Calculated properties

Calculations on a molybdenum atom occupying a tungsten lattice site (site 2 of 2) in Co3Ru3W2 (P-6m2, no. 187) (1 out of 6) with LDA yield a density of states within about 0.4 eV of the Fermi level of 0.972 states/eV per atom.
Calculations on neutral interstitial nitrogen in Ni2La3N3P2 (I4/mmm, no. 139) (50-site supercell, all Δμ = 0 relative to the elemental phases) with r2SCAN+rVV10 yield a defect formation energy of 0.27 eV.